Computed values

Within SCAN, a cubic Mg2Ge(111) slab (14.7 Å film) is found to have a VBM depth below vacuum of 3.33 eV.
Within HSE06@PBE, a (110)-oriented surface of orthorhombic tridymite (SiO2) in C2221 (4.4 Å film) is found to have a VBM depth below vacuum of 9.75 eV. In experiments on SiO2 (amorphous), the ionisation energy is 9.4 eV.
a TiGeO4(010) slab in Cmmm (6.4 Å film) was studied in LDA, where its VBM depth below vacuum equals 8.18 eV.
The (100) surface of In2SeS in Pmn21 (4.1 Å film) was studied in PBE, where its VBM depth below vacuum equals 5.60 eV.
Within PBE, a nanosheet of WSeTe in P-3m1 (3 layers) (remark: doubtful) is found to have a VBM depth below vacuum of 4.07 eV.
Within LDA, a SnGe(0001) slab in R-3m (14.4 Å film, hydrogen-capped) is found to have a VBM depth below vacuum of 4.35 eV.
Within LAK, the (11-20) surface of Al2AsBi in P3m1 (12.8 Å film) is found to have a VBM depth below vacuum of 4.48 eV.
Within PBE+D4, a (100)-cut slab of InGaAs2 (about 12 Å thick ({11-20} on the underlying hexagonal axes), with P for the outermost As) is found to have a VBM depth below vacuum of 5.13 eV.